Within r2SCAN, La3Ni(100) surface (space group Pnma) (7.0 Å thick layer) is found to have a calculated band gap of 0.00 eV.
Within HSE03, Pd5NiGeSi2 (space group Amm2) is found to have a calculated band gap of 0.00 eV.